| crystal | space group | functional | result |
|---|---|---|---|
| Ga3AlSbAs3 | Pmm2 | GFN1-xTB (tight binding) | polycrystalline shear modulus in the Voigt-Reuss-Hill approximation 26.83 GPa; Young's modulus (Voigt–Reuss–Hill average) 69.84 GPa; Poisson's ratio (Voigt–Reuss–Hill average) 0.302; empirically estimated Vickers hardness 4.051 GPa; v_L (polycrystal) 4.376 km s⁻¹; polycrystalline transverse sound velocity 2.332 km s⁻¹ |
| Cd1 Mg2 Se5 Zn2 | Imm2 | DD-r2SCANH | calculated E_gap 3.09 eV |